First-principles data

Crystal & Space group & Theory & Atomic volume [Å^3/atom] \\
\hline
Ag2HfTeO6 & Fm-3m & HSE06 hybrid DFT & 12.4 \\